formula & symmetry & system & functional & remark & result \\
\hline
AlIrHfBa & F-43m & - & PET-MAD-S 1.6 (machine-learned potential) & - & formation energy 0.1 eV per atom \\
AlIn2SbAs2 & Cm & - & HSE06 hybrid DFT & - & calculated smallest direct gap 0.730 eV; hole mass (harmonic mean over directions) 0.123 m_e \\
Ti4C & I41/amd & - & PET-OMat-S (machine-learned potential) & - & bulk modulus 139 GPa \\
ZnAg2O2 & Ibam & - & TASK & - & calculated band gap 1.3 eV \\
NbAlSr2O6 & P4/mmm & - & DFT (PBEsol) & - & formation energy -3.0 eV per atom \\
Sn3Si5Ge8 & R3m & - & PET-OMAD-S (machine-learned potential) & - & elastic constant C44 26.79 GPa; Poisson's ratio (Hill average) 0.286; Vickers hardness (empirical estimate) 4.745 GPa; longitudinal speed of sound in a polycrystal 4.725 km/s; transverse speed of sound in a polycrystal 2.586 km/s; elastic Debye temperature 298.5 K \\
BaHgIn3 & I-4m2 & - & r2SCAN meta-GGA & - & formation energy -0.5 eV per atom \\
MgTiN2 & R-3m & at 1.5 GPa & PET-OMAD-S+D3(BJ) (machine-learned potential) & - & volume 9 Å³ per atom \\
BiSO3F & P21/m & - & SevenNet-l3i5 (machine-learned potential) & - & bulk modulus 47 GPa \\
BaTiP2 & R-3m & - & r2SCAN meta-GGA & - & calculated band gap 0.0 eV \\
CuNbHf & P4/nmm & lattice parameters set to HfMoCu values & r2SCAN meta-GGA & without LO-TO splitting & highest zone-center phonon frequency 255 cm⁻¹ \\
HfPdGe & F-43m & - & DFT (PBEsol) & - & lowest optical phonon at the zone centre (negative if imaginary) 172.4 cm⁻¹; mean electronic relative permittivity 18.53; long-wavelength refractive index (mean over directions) 4.305; birefringence (extraordinary less ordinary index) 0.000 \\